Q: What does revPBE give for the ordered Cs0.25Rb0.75 (110) surface (space group Fm-3m) (8.0 Å film) (remark: doubtful: the k-mesh, or the interpolation on it, may be too coarse)?
A: The DOS near EF (about ±0.2 eV) is 1.044 states/eV per atom.